Computed values

Within HSE06@PBE, trigonal ordered Ga$_{0.5}$Al$_{0.5}$N (#156) (under biaxial strain of -3% in the (0001) plane) is found to have a computed lowest direct bandgap of 3.801 eV.